With scalar-relativistic MP2, we obtain for a free pair of neutral lithium and rhenium atoms (lowest state found, referenced to the free atoms) (remark: not checked against measurements) an interaction energy at a separation of 0.125 Å of 9387.0 eV, an interaction energy at a separation of 0.15 Å of 6685.2 eV, an interaction energy at a separation of 0.2 Å of 3689.0 eV, an interaction energy at a separation of 0.25 Å of 2238.1 eV, an interaction energy at a separation of 0.3 Å of 1461.2 eV and an interaction energy at a separation of 0.35 Å of 999.3 eV.
Calculations on a free pair of neutral potassium and scandium atoms (lowest state found, referenced to the free atoms) with scalar-relativistic ωB97M-V (remark: not checked against measurements) yield an interaction energy at a separation of 0.2 Å of 7759.1 eV, an interaction energy at a separation of 0.25 Å of 4985.8 eV, an interaction energy at a separation of 0.3 Å of 3291.5 eV, an interaction energy at a separation of 0.35 Å of 2256.5 eV, an interaction energy at a separation of 0.4 Å of 1605.0 eV and an interaction energy at a separation of 0.45 Å of 1172.1 eV.
Calculations on an isolated pair of neutral He and Ba atoms (lowest electronic state found, relative to the separate atoms) with scalar-relativistic PBE0 (remark: not checked against measurements) yield an interaction energy at a separation of 0.35 Å of 672.0 eV, an interaction energy at a separation of 0.4 Å of 488.2 eV, an interaction energy at a separation of 0.45 Å of 366.6 eV, an interaction energy at a separation of 0.5 Å of 281.6 eV, an interaction energy at a separation of 0.6 Å of 172.2 eV and an interaction energy at a separation of 0.7 Å of 108.2 eV.
Calculations on a free pair of neutral chromium and lead atoms (lowest state found, referenced to the free atoms) with scalar-relativistic LDA (remark: not checked against measurements; lacks spin-orbit coupling, which matters here) yield an interaction energy at a separation of 1.6 Å of 14.15 eV, an interaction energy at a separation of 1.8 Å of 4.672 eV, an interaction energy at a separation of 2 Å of 0.657 eV, an interaction energy at a separation of 2.2 Å of -1.021 eV and an interaction energy at a separation of 2.4 Å of -1.813 eV.
Calculations on an isolated pair of neutral Zn and As atoms (lowest electronic state found, relative to the separate atoms) with scalar-relativistic PBE0 (remark: not checked against measurements) yield an interaction energy at a separation of 2 Å of 0.563 eV, an interaction energy at a separation of 2.2 Å of -0.014 eV and an interaction energy at a separation of 2.4 Å of -0.320 eV.
Calculations on an isolated pair of neutral Kr and La atoms (lowest electronic state found, relative to the separate atoms) with scalar-relativistic LDA (remark: not checked against measurements) yield an interaction energy at a separation of 0.35 Å of 7906.1 eV, an interaction energy at a separation of 0.4 Å of 5400.1 eV, an interaction energy at a separation of 0.45 Å of 3833.3 eV, an interaction energy at a separation of 0.5 Å of 2823.3 eV, an interaction energy at a separation of 0.6 Å of 1635.8 eV and an interaction energy at a separation of 0.7 Å of 965.9 eV.
With scalar-relativistic MP2, we obtain for an isolated pair of neutral Cr and Mn atoms (lowest electronic state found, relative to the separate atoms) (remark: not checked against measurements) an interaction energy at a separation of 0.6 Å of 529.3 eV, an interaction energy at a separation of 0.7 Å of 276.6 eV, an interaction energy at a separation of 0.8 Å of 151.1 eV, an interaction energy at a separation of 0.9 Å of 83.27 eV, an interaction energy at a separation of 1.8 Å of 2.383 eV and an interaction energy at a separation of 2 Å of 1.100 eV.
Calculations on a free pair of neutral lithium and palladium atoms (lowest state found, referenced to the free atoms) with scalar-relativistic ωB97M-V (remark: not checked against measurements) yield an interaction energy at a separation of 0.1 Å of 9310.0 eV, an interaction energy at a separation of 0.125 Å of 6410.6 eV, an interaction energy at a separation of 0.15 Å of 4644.2 eV, an interaction energy at a separation of 0.2 Å of 2734.0 eV, an interaction energy at a separation of 0.25 Å of 1772.9 eV and an interaction energy at a separation of 0.3 Å of 1193.9 eV.
Calculations on a free pair of neutral aluminum and iridium atoms (lowest state found, referenced to the free atoms) with scalar-relativistic ωB97M-V (remark: not checked against measurements) yield an interaction energy at a separation of 0.6 Å of 796.8 eV, an interaction energy at a separation of 0.7 Å of 469.9 eV and an interaction energy at a separation of 0.8 Å of 288.8 eV.
Calculations on an isolated pair of neutral N and Re atoms (lowest electronic state found, relative to the separate atoms) with scalar-relativistic MP2 (remark: not checked against measurements; lacks spin-orbit coupling, which matters here) yield an interaction energy at a separation of 1.4 Å of -3.439 eV and an interaction energy at a separation of 1.5 Å of -5.305 eV.
With scalar-relativistic MP2, we obtain for an isolated pair of neutral Co and Cd atoms (lowest electronic state found, relative to the separate atoms) (remark: not checked against measurements; less sure, as one determinant describes the pair poorly) an interaction energy at a separation of 1.3 Å of 40.42 eV and an interaction energy at a separation of 1.4 Å of 26.86 eV.
Calculations on a free pair of neutral phosphorus and yttrium atoms (lowest state found, referenced to the free atoms) with scalar-relativistic LDA (remark: not checked against measurements) yield an interaction energy at a separation of 0.2 Å of 10767.7 eV, an interaction energy at a separation of 0.25 Å of 6601.6 eV, an interaction energy at a separation of 0.3 Å of 4299.4 eV, an interaction energy at a separation of 0.35 Å of 2960.9 eV, an interaction energy at a separation of 0.4 Å of 2134.2 eV and an interaction energy at a separation of 0.45 Å of 1567.7 eV.
With scalar-relativistic CCSD(T), we obtain for a free pair of neutral carbon and fluorine atoms (lowest state found, referenced to the free atoms) (remark: not checked against measurements) an interaction energy at a separation of 0.6 Å of 73.42 eV, an interaction energy at a separation of 0.7 Å of 34.14 eV, an interaction energy at a separation of 0.8 Å of 13.97 eV, an interaction energy at a separation of 0.9 Å of 3.314 eV, an interaction energy at a separation of 1 Å of -2.013 eV and an interaction energy at a separation of 1.1 Å of -4.475 eV.
With scalar-relativistic LDA, we obtain for a neutral Zn atom interacting with a second neutral Zn atom in vacuum (lowest state found, referenced to the free atoms) (remark: not checked against measurements) an interaction energy at a separation of 0.6 Å of 770.2 eV, an interaction energy at a separation of 0.7 Å of 451.9 eV, an interaction energy at a separation of 0.8 Å of 269.7 eV, an interaction energy at a separation of 0.9 Å of 164.9 eV, an interaction energy at a separation of 1 Å of 100.6 eV and an interaction energy at a separation of 1.1 Å of 61.75 eV.
With scalar-relativistic MP2, we obtain for a free pair of neutral helium and boron atoms (lowest state found, referenced to the free atoms) (remark: not checked against measurements) an interaction energy at a separation of 0.05 Å of 2223.1 eV, an interaction energy at a separation of 0.07 Å of 1445.4 eV, an interaction energy at a separation of 0.1 Å of 892.0 eV, an interaction energy at a separation of 0.125 Å of 650.5 eV, an interaction energy at a separation of 0.15 Å of 497.5 eV and an interaction energy at a separation of 0.2 Å of 318.2 eV.
With scalar-relativistic Hartree-Fock, we obtain for a free pair of neutral palladium and mercury atoms (lowest state found, referenced to the free atoms) (remark: not checked against measurements) an interaction energy at a separation of 0.4 Å of 8208.4 eV, an interaction energy at a separation of 0.45 Å of 5717.0 eV, an interaction energy at a separation of 0.5 Å of 4104.4 eV, an interaction energy at a separation of 0.6 Å of 2270.9 eV, an interaction energy at a separation of 0.7 Å of 1310.3 eV and an interaction energy at a separation of 0.8 Å of 771.0 eV.
With scalar-relativistic PBE0, we obtain for a free pair of neutral boron and tungsten atoms (lowest state found, referenced to the free atoms) (remark: not checked against measurements; lacks spin-orbit coupling, which matters here) an interaction energy at a separation of 1.3 Å of 6.707 eV, an interaction energy at a separation of 1.4 Å of 2.632 eV, an interaction energy at a separation of 1.5 Å of 0.149 eV, an interaction energy at a separation of 1.6 Å of -1.308 eV and an interaction energy at a separation of 1.8 Å of -2.588 eV.
With scalar-relativistic Hartree-Fock, we obtain for a free pair of neutral iodine and platinum atoms (lowest state found, referenced to the free atoms) (remark: not checked against measurements; lacks spin-orbit coupling, which matters here) an interaction energy at a separation of 2 Å of 2.250 eV and an interaction energy at a separation of 2.2 Å of -0.340 eV.
With scalar-relativistic PBE0, we obtain for a free pair of neutral rubidium and ruthenium atoms (lowest state found, referenced to the free atoms) (remark: not checked against measurements) an interaction energy at a separation of 0.7 Å of 795.3 eV, an interaction energy at a separation of 0.8 Å of 493.5 eV, an interaction energy at a separation of 0.9 Å of 306.6 eV, an interaction energy at a separation of 1 Å of 190.4 eV, an interaction energy at a separation of 1.1 Å of 119.7 eV and an interaction energy at a separation of 1.2 Å of 75.93 eV.
Calculations on a free pair of neutral tin and gold atoms (lowest state found, referenced to the free atoms) with scalar-relativistic LDA (remark: not checked against measurements) yield an interaction energy at a separation of 0.9 Å of 504.5 eV, an interaction energy at a separation of 1 Å of 319.7 eV, an interaction energy at a separation of 1.1 Å of 205.6 eV, an interaction energy at a separation of 1.2 Å of 133.3 eV, an interaction energy at a separation of 1.3 Å of 85.24 eV and an interaction energy at a separation of 1.4 Å of 54.04 eV.
With scalar-relativistic ωB97M-V, we obtain for a free pair of neutral nickel and cadmium atoms (lowest state found, referenced to the free atoms) (remark: not checked against measurements) an interaction energy at a separation of 1.3 Å of 39.71 eV, an interaction energy at a separation of 1.4 Å of 25.51 eV, an interaction energy at a separation of 1.5 Å of 16.41 eV, an interaction energy at a separation of 1.6 Å of 10.55 eV, an interaction energy at a separation of 1.8 Å of 4.202 eV and an interaction energy at a separation of 2 Å of 1.241 eV.
Calculations on a free pair of neutral aluminum and palladium atoms (lowest state found, referenced to the free atoms) with scalar-relativistic Hartree-Fock (remark: not checked against measurements) yield an interaction energy at a separation of 1.8 Å of 0.830 eV and an interaction energy at a separation of 2 Å of -0.638 eV.
With scalar-relativistic PBE0, we obtain for a neutral Cl atom interacting with a second neutral Cl atom in vacuum (lowest state found, referenced to the free atoms) (remark: not checked against measurements) an interaction energy at a separation of 1.6 Å of 0.413 eV, an interaction energy at a separation of 1.8 Å of -2.111 eV and an interaction energy at a separation of 2 Å of -2.578 eV.
Calculations on a free pair of neutral barium and thallium atoms (lowest state found, referenced to the free atoms) with scalar-relativistic PBE0 (remark: not checked against measurements) yield an interaction energy at a separation of 0.9 Å of 597.1 eV, an interaction energy at a separation of 1 Å of 378.7 eV and an interaction energy at a separation of 1.1 Å of 244.5 eV.